Simulation summary

With PET-OMat-S (machine-learned potential), we obtain for ordered NaTa0.5Nb0.5O3 [Fm-3m] (at 12 GPa) a ΔH relative to Pmm2 of 1.75 meV per atom.